Simulation summary

At the HSE06 level, the carbon interstitial in monoclinic ZrO<sub>2</sub> (charge -1, spin 1/2, about C1 symmetry, nucleus: O with 4 Zr at 2.16 to 2.31 Å, 2.69 Å from the atom with the most spin) (remark: this charge is never the stable one) shows a smallest-magnitude principal value of the ¹⁷O hyperfine tensor of -13.9 MHz, an oxygen-17 hyperfine interaction tensor eigenvalue with the middle absolute value of -13.9 MHz, a principal component of A(¹⁷O) with the largest absolute value of -31.1 MHz and a core-polarization contribution to the ¹⁷O isotropic hyperfine coupling constant of 4.38 MHz.